Calculated properties

| compound | case | method | remark | reverse barrier [eV] | reaction energy (final less initial state) [eV] |
|---|---|---|---|---|---|
| threefold-coordinated Si with two O and one Si neighbours and an unpaired dangling bond, near the SiO₂/Si(001) interface (model 2) | 0.9 Å into the amorphous SiO2 from interface 1, total charge 0, reaction: Si-F + H2O → Si-OH + HF | hybrid DFT (HSE06) | one path at one site in one model; the products have a lower arrangement; not checked against measurements | 1.01 | 0.41 |